Calculations on AlCdGeAs3 [P-4, #81] with r2SCAN+rVV10 yield a magnetic moment per atom of 0.0 μB per atom.

Calculations on AlZnN [P3m1, #156] with r²SCAN yield a magnetic moment per atom of 0.0 μB per atom.